First-principles data

With rev-vdW-DF2 on r2SCAN+rVV10 geometries, we obtain for one CO2 molecule in SiO2 with an amorphous structure (energetically preferred site in one glass model, centered 3.17 Å from the nearest atom of the unperturbed network, closest approach O–O at 3.04 Å) (remark: not checked against measurements; a learned potential made the glass) an E(host + dissolved gas) − E(host) − E(free gas) of -0.41 eV.